Simulation summary

Sc4ZrTiO2 (space group P-3m1), 2 + 2 superlattice; TM; density of states within about 0.4 eV of the Fermi energy 0.910 states/eV per atom
ZrTiAl6 (space group P4/nmm), 2/2 superlattice; PET-OMat-S (machine-learned potential); Hill shear modulus 74.25 GPa; Young's modulus (Voigt–Reuss–Hill average) 179.2 GPa; νH 0.207; speed of sound (longitudinal, polycrystalline) 7.313 km/s; transverse sound velocity vt of the polycrystalline aggregate 4.445 km/s; Debye temperature from elastic constants 572.9 K
Al2Ga2Se3STe2 (space group Cm), 1 + 1 superlattice; SevenNet-l3i5 (machine-learned potential); E_form -0.66 eV/atom
CsSrSb (space group P4/nmm); mBEEF; computed band-gap energy 2.01 eV